Calculated properties

BiSb$_3$S$_6$ (Cm) by r2SCAN+D3(BJ) (remark: doubtful: the cell and its end members may not have kept one structure) => ΔE$_{mix}$ vs. C2/m Sb$_2$S$_3$ and C2/m Bi$_2$S$_3$ 7.219 meV atom⁻¹